DFT results

Task: estimate the PBEsol on HSE06 geometries result for nitrogen-site germanium in wurtzite gallium(III) nitride (P63mc) (charge +1, spin 1, about C3v symmetry, nucleus: Ga with 3 N at 1.90 to 1.92 Å and 1 Ge at 2.35 Å, 2.35 Å from the atom with the most spin, mean of 3 alike).
Answer: ⁶⁹Ga quadrupole coupling constant 34.4 MHz and Voronoi spin population of the atom 0.124 electrons